Simulation summary

crystal, space group, case, functional, remark, result
Ca2CdNSb, "P4/mmm, #123", -, optB86b-vdW, -, E_form -0.8 eV per atom
TiMo2Se6, P3m1, "-1.5% biaxial strain in the (0001) plane, other dimensions held", r²SCAN+D3(BJ), -, frequency of the lowest Γ-point optical mode (negative values denote imaginary frequencies) 22.43 cm-1
Sr6Bi3IBr2, "C2/m, #12", -, HSE06, -, average bond length from I to its 6 closest atoms 3.566 Å; average bond length from Br to its 6 closest atoms 3.513 Å
Ca3Al2GaSi2NbO14, "C2, #5", -, r²SCAN+D3(BJ), doubtful, orientationally averaged effective hole mass (harmonic average) 3.312 m₀
Mn3Mo, Immm, -, PBEsol, -, d_max from Mo to its first coordination shell 3.055 Å
Mn2BiS, "C2/m, #12", -, optB88-vdW, -, DOS near E_F (about ±0.4 eV) 0.610 states/eV per atom; DOS spin polarization near E_F -37.45 %; maximum site-projected spin moment 3.903 μ_B
MgCd2F6, P-31m, -, rev-vdW-DF2, -, E_form -2.6 eV per atom
Sb6O8S, R-3, -, PBEsol, -, low-frequency dielectric constant 45
Be4Se3O, "P-43m, #215", -, r2SCAN, -, lattice parameter along the a axis 4.834 Å; ρ_calc 4.248 g/cm^3; mean nearest-neighbour distance 1.946 Å; shortest bond length from Se to its first coordination sphere 2.215 Å; d_max from Se to its first coordination shell 2.215 Å
LaCo2Si2, "Fmmm, #69", -, PBEsol, -, DOS near E_F (about ±0.4 eV) 0.782 states/eV per atom; highest Gamma-point phonon wavenumber of the calculated cell 387.4 cm-1
GeHgS2, P-3m1, -, LDA, doubtful: it includes the strain energy of another functional's geometry, E_form -0.2 eV per atom
Ni6BiSb, "Cmmm, #65", -, PET-OMat-S (machine-learned potential), -, frequency of the lowest Γ-point optical mode (negative values denote imaginary frequencies) 57.79 cm-1
MoSi, Pm-3m, -, PET-OMat-S (machine-learned potential), without LO-TO splitting, highest Γ-point phonon frequency 270 cm-1
Cu2FeSiS4, I-42m, -, PBEsol, not the ground state, V/N 17 Å3/atom
C11b Ti2Pd, -, -2.25% uniaxial strain parallel to [100], PET-OMAD-S (machine-learned potential), -, E_strain 1.688 meV atom⁻¹; axial stress under uniaxial loading (tensile positive) -1.177 GPa
Ca2MgSe3, "P-3m1, #164", -, evGW0@PBEsol, -, theoretical min. direct gap 4.131 eV